| Formula | Case | Theory | Closest bonding distance of adsorbate N to surface La [Å] | Closest bonding distance of adsorbate Zr to surface O [Å] | Maximum change in Zr–N bond length upon adsorption [Å] | Maximum change in C–N bond length upon adsorption [Å] |
|---|---|---|---|---|---|---|
| Zr(NMe2)4 adsorbed on bare hexagonal La2O3(0001) | coverage 0.83 per nm², intact | r²SCAN+rVV10 | 2.74 | 2.13 | 0.105 | 0.019 |